{"formula": "gallium zinc oxide (amorphous, 1 Ga per 2 Zn)", "case": "Zn atom (bonded to 4 O; 3.33 Å from the defect) at an O vacancy holding one H (charge -1; as H on metal; the missing O was bonded to 1 Ga and 3 Zn; nearest metals Zn at 1.5 Å, Zn at 1.6 Å, Zn at 1.8 Å, Zn at 2.0 Å and Zn at 3.3 Å)", "xc": "r2SCAN", "remark": "not checked against measurements; a learned potential made the glass; metals trap two of the electrons, and in HSE06 such forms are almost never as stable as charge +1; without the cell's charged background, about 0.2 eV higher per unit of positive charge; with the core hole its sign may differ", "Zn 1s binding energy shift without final-state effects, relative to the Zn average in the defect-free film [eV]": -0.32, "Zn 1s binding energy shift without final-state effects, relative to the same atom in the absence of the defect [eV]": -0.13}
{"formula": "low-density non-crystalline InGaZnO4 (mass density 5.24 g/cm³)", "case": "In atom (bonded to 6 O; 3.98 Å from the defect) at an O vacancy holding two H (charge 0; as two H on metals; the missing O was bonded to 1 In, 1 Ga and 1 Zn; nearest metals Ga at 1.7 Å, Zn at 1.8 Å, In at 2.7 Å, Zn at 2.8 Å and In at 3.5 Å)", "xc": "HSE06 on r²SCAN geometries", "remark": "such values missed their lab check, which had only other elements; a learned potential made the glass", "¹¹⁵In NQCC (C_Q) [MHz]": -155}
{"formula": "a-Ta2O5 with a surface OH coverage of 4.7 per nm²", "case": "reaction SiMe3(NMe2) → SiMe3* + NMe2* (SiMe3(NMe2) = (dimethylamino)trimethylsilane), 10 Pa gas pressure, 1.27 nm² cell", "xc": "transition-state theory on HSE06-D3(BJ)//r²SCAN+rVV10", "remark": "r2SCAN+rVV10 missed its lab check on sticking probabilities; one patch of a glass that a learned potential made; the product can fall back, so it assumes a further step that takes 1 s; the slab has a lower form; with estimated vibrations", "log10 of net reaction events per site per second at 150 °C, disregarding competing reactions": 0.8, "log10 of net reaction events per site per second at 250 °C, disregarding competing reactions": -1.9, "log10 of net reaction events per site per second at 350 °C, disregarding competing reactions": -3.9, "log10 of net reaction events per site per second at 450 °C, disregarding competing reactions": -5.3}
{"formula": "formation of the Cl⁺ fragment ion from gaseous Ge(GeH3)Cl3⁺ by neutral loss of Ge(GeH3)Cl2", "xc": "ωB97M-V//ωB97X-D3(BJ)", "remark": "not checked against measurements", "dissociation energy D_0 [eV]": 7.02}